First-principles data

Ru2GeSi (space group Pmn21), on the lattice of Ni2GeSi by DFT-PBEsol -> N(E) within ~0.2 eV of EF 0.776 states/eV per atom
Co2NiCu2 (space group P3m1), uniaxial [0001] strain of +1.5% by DFT-r2SCAN -> N(E) within ~0.2 eV of EF 0.698 states/eV per atom, spin polarization around the Fermi energy -60.17 %, largest on-site spin moment 1.909 μB